{"compound": "Sm3YS4", "space_group": "Pm-3m, cubic", "method": "r²SCAN", "remark": "4f moments left out", "magnetic moment [μB per atom]": 0.00}
{"compound": "Mo5Si2", "space_group": "I-4m2", "method": "r²SCAN", "magnetic moment [μB per atom]": 0.00}
{"compound": "BaCa2(AsO4)2", "space_group": "R-3, rhombohedral", "method": "r²SCAN", "magnetic moment [μB per atom]": 0.00}
{"compound": "NbVSe4", "space_group": "P63/mmc", "method": "r²SCAN+rVV10", "magnetic moment [μB per atom]": 0.00}
{"compound": "TiSn2O4", "space_group": "P42/mbc, tetragonal", "method": "r²SCAN+rVV10", "magnetic moment [μB per atom]": 0.00}
{"compound": "TiNb2O6", "space_group": "P321, trigonal", "method": "r²SCAN", "magnetic moment [μB per atom]": 0.22}
{"compound": "ZrTi3Mn6Cu2", "space_group": "P3m1", "method": "r²SCAN", "magnetic moment [μB per atom]": 1.20}
{"compound": "NiSb2O4", "space_group": "P21/c, monoclinic", "method": "r²SCAN+U+rVV10", "magnetic moment [μB per atom]": 0.00}